Simulation summary

According to r2SCAN, an O atom (bonded to 2 Ga and 1 Zn; 2.86 Å from the defect) at an O vacancy holding one H (charge +1; as H on metal; the missing O was bonded to 1 Ga and 2 Zn; nearest metals Ga at 1.7 Å, Zn at 1.8 Å, Zn at 2.4 Å, Zn at 3.3 Å and Zn at 3.4 Å) in InGaZnO4 in a low-density amorphous state at 5.53 g/cm³ (remark: such values missed their lab check; a learned potential made the glass) has a nuclear quadrupole coupling constant C_Q of ¹⁷O of 5.50 MHz and a quadrupole asymmetry parameter η of 0.73.